With GGA-PBEsol, we obtain for In incorporated on the Zn sublattice (In_Zn) in ZnGaAlO₄ (#74) (substituted fraction x = 1/4) a theoretical largest gap near E_F of 2.453 eV and a theoretical energy separation between the highest filled and lowest empty states of 0.000 eV.

With GGA-PBEsol, we obtain for CaP3 (C2/m) an average volume per atom of 19.2 Å³/atom.

Calculations on a neutral Zr-on-Ni antisite defect (Zr_Ni) (16-fold site) in ZrNi₅ (#216) (24-atom host supercell) with DFT-LDA yield an average outward movement of the atoms coordinating the defect site of 0.036 angstrom and a max. displacement of host atoms of 0.151 angstrom.

Calculations on Ni3Sn3Bi (Cm) with MACE-MPA-0 (machine-learned potential) yield an average volume per atom of 19.1 Å³/atom.

With PET-OMAD-S+D3(BJ) (machine-learned potential), we obtain for ordered W₀.₅Mo₀.₅O₂ (#8) an incompressibility of 102 GPa.

Calculations on YScInN3 (P3m1) with GGA-PBE yield a Hill shear modulus of 95.21 GPa, a modulus of elasticity (Hill average) of 240.6 GPa, a C11 of 327.8 GPa, a C12 of 103.2 GPa and a C13 of 84.68 GPa.

Calculations on a sheet of SnGeTe2Se2 with PET-OMat-S (machine-learned potential) yield a formation energy of -0.08 eV per atom.

With GGA-PBEsol, we obtain for the (001) surface of MnAs (Pnma) (11.9 Å film) a mean nearest-neighbor separation of 2.356 angstrom, a vertical distance between the film's topmost and bottommost nuclei of 11.21 angstrom and a shortest interatomic contact of 2.316 angstrom.

With HSE06@PBE, we obtain for a (001) film of ZrSiO4 (about 13 Å thick) a theoretical VBM–CBM gap of 6.28 eV.

Calculations on a (11-20) film of HfSiC2 (about 10 Å thick (on the ordered crystal's own axes), with V for the outermost Hf) with vdW-DF-cx yield an ionization potential (IP) of 4.26 eV.

With GGA-PBEsol, we obtain for Se incorporated on the S sublattice (Se_S) in a sheet of SnS₂ (substituted fraction x = 1/24) a lattice constant a of 3.651 angstrom, a height difference Δz between the highest and lowest atoms of 3.142 angstrom, a mean distance between the dopant and its 3 nearest neighbours of 2.686 angstrom and a per-atom area change ΔA/A_0 of 0.351 %.

With DFT-LDA, we obtain for a neutral P vacancy (site 2 of 3) in In6P5As (C222) (24-atom cell) a theoretical energy separation between the highest filled and lowest empty states of 0.000 eV.

With PET-OMat-S (machine-learned potential), we obtain for the (100) tetragonal rutile VO₂ surface (4.6 Å thick film) an E_surf of 1.01 J/m².

Calculations on a (101) film of BaMn2P2 (about 11 Å thick, with Sb for the outermost P) with GGA-PBE yield a theoretical VBM–CBM gap of 0.00 eV.

With GGA-PBE, we obtain for a neutral Ti-site vacancy (V_Ti) in tausonite (SrTiO₃) (40-atom simulation cell, with respect to the elemental phases) a ΔE_f of 14.45 eV.

With MACE-MPA-0 (machine-learned potential), we obtain for the (100) Sc₄O₃Se₂S surface (#5) (13.2 Å thick film) (remark: doubtful: the cells may differ in a second way, such as a distortion that only some of them made, so their differences needn't come from the stated change) an E_surf of -0.06 J/m².